{"compound": "trigonal Nb₂SrBa₃O₉", "space_group": "P3̄m1, no. 164", "method": "r2SCAN", "modulus of rigidity [GPa]": 55.9, "E-modulus [GPa]": 141, "Poisson's ratio": 0.26, "D_calc [g cm⁻³]": 5.86, "bulk modulus under hydrostatic loading [GPa]": 92.3, "universal anisotropy": 0.56}
{"compound": "hexagonal Ga₂Gd", "space_group": "P6/mmm, no. 191", "method": "r2SCAN", "modulus of rigidity [GPa]": 63.2, "E-modulus [GPa]": 150, "Poisson's ratio": 0.19, "D_calc [g cm⁻³]": 7.72, "bulk modulus under hydrostatic loading [GPa]": 77.5, "universal anisotropy": 0.17}
{"compound": "monoclinic Ta₂FeMg₂O₈", "space_group": "C2/c, no. 15", "method": "r²SCAN+U", "modulus of rigidity [GPa]": 65.3, "E-modulus [GPa]": 171, "Poisson's ratio": 0.31, "D_calc [g cm⁻³]": 6.74, "bulk modulus under hydrostatic loading [GPa]": 142, "universal anisotropy": 0.39}
{"compound": "C8H6BrIN2O3", "space_group": "P-1", "method": "r²SCAN+rVV10", "modulus of rigidity [GPa]": 7.0, "E-modulus [GPa]": 18.2, "Poisson's ratio": 0.30, "D_calc [g cm⁻³]": 2.49, "bulk modulus under hydrostatic loading [GPa]": 13.0, "universal anisotropy": 5.9}
{"compound": "Zr2Au3Al2", "space_group": "C2/m", "method": "r2SCAN", "modulus of rigidity [GPa]": 63.3, "E-modulus [GPa]": 165, "Poisson's ratio": 0.30, "D_calc [g cm⁻³]": 10.8, "bulk modulus under hydrostatic loading [GPa]": 140, "universal anisotropy": 0.21}
{"compound": "monoclinic Ga₂Sr₃Si₄", "space_group": "C2/m, no. 12", "method": "r2SCAN", "modulus of rigidity [GPa]": 36.9, "E-modulus [GPa]": 90.0, "Poisson's ratio": 0.22, "D_calc [g cm⁻³]": 4.03, "bulk modulus under hydrostatic loading [GPa]": 51.8, "universal anisotropy": 0.60}
{"compound": "tetragonal InCuNb", "space_group": "I4mm, no. 107", "method": "r2SCAN", "modulus of rigidity [GPa]": 64.8, "E-modulus [GPa]": 168, "Poisson's ratio": 0.30, "D_calc [g cm⁻³]": 8.95, "bulk modulus under hydrostatic loading [GPa]": 140, "universal anisotropy": 0.66}
{"compound": "YScO3", "space_group": "Imma", "method": "r2SCAN", "modulus of rigidity [GPa]": 76.8, "E-modulus [GPa]": 200, "Poisson's ratio": 0.30, "D_calc [g cm⁻³]": 4.83, "bulk modulus under hydrostatic loading [GPa]": 163, "universal anisotropy": 0.42, "experiment": "YScO3 (perovskite, Pnma): density 4.931 g/cm³ (from unit-cell volume)"}